DFT results

r2SCAN+rVV10 predicts that AsAtPb2 in No. 166 has an interband ε2 at 3 eV of 26 and an interband ε2 at 5 eV of 4.0.